Calculated properties

We ran RPBE on rescaled PBEsol geometries on adsorbed S* on the (111) facet of Ni (Fm-3m) (vicinal (332) face without reconstruction, 11.3 Å terraces separated by close-packed B ledges (triangular microfacets), one S per 7.3 Å of ledge, occupying an hcp hollow at the centre of the terrace and bonding to 3 terrace Ni) and found that its μ(S) is 0.1 μ_B.